[DFT-r2SCAN] ZnGaAlSe3Te (#1), antimony on the tellurium site, 1 of 5 replaced: ΔE_sub = 1.47 eV
[DFT-r2SCAN] BaCa2MgSi2O8 (#147), gallium on the silicon site, 1 of 6 replaced: ΔE_sub = 6.36 eV
[r2SCAN+rVV10] LiHAlPO5 (P-1), Pb substituting for Al (site 1 of 2), 1 in 4: ΔE_sub = 7.98 eV
[SevenNet-l3i5 (machine-learned potential)] 4M-YSeF, phosphorus on the selenium site (site 4 of 4), 1 of 16 replaced: ΔE_sub = 2.31 eV
[rMS-RPBEl] Hf2Si (I4/mcm), Be substituting for Si, 1 in 8: ΔE_sub = 1.99 eV
[r2SCAN+SOC] BaSn2Ge2 (#139), calcium on the barium site, 1 of 5 replaced (remark: doubtful): ΔE_sub = 1.06 eV
[DFT-PBEsol] BaMg5Al2 (#71), zinc on the aluminum site, 1 of 16 replaced: ΔE_sub = -0.09 eV
[DFT-PBEsol] LaIrPtGa2 (#67), germanium on the gallium site (5-fold site), 1 of 12 replaced: ΔE_sub = -0.30 eV
[GAM] beta-Ga2Se3 (Cc), P substituting for Ga (site 2 of 2), 1 in 12 (remark: doubtful: it includes the strain energy of another functional's geometry): ΔE_sub = 2.20 eV
[r2SCAN+rVV10] VWN2 (#156), manganese on the vanadium site (site 3 of 3), 1 of 12 replaced (remark: doubtful: it includes the strain energy of another functional's geometry): ΔE_sub = 1.70 eV
[SevenNet-0 (machine-learned potential)] Ca2Pt4ZnSn3 (#21), aluminum on the tin site (4-fold site), 1 of 9 replaced (remark: doubtful): ΔE_sub = -0.70 eV
[DFT-HSE06] CsCu3S2 (#164), chlorine on the sulfur site, 1 of 12 replaced: ΔE_sub = 1.55 eV